First-principles data

r2SCAN+rVV10 predicts that the reaction Mn(EtCp)2 → Mn(EtCp)* + EtCp* (Mn(EtCp)2 = bis(ethylcyclopentadienyl)manganese) on pristine Cu(111) (0.88 nm² cell) (remark: crowded by its periodic images) has a Bader charge of the reacting Mn atom at the transition state of 1.09 e.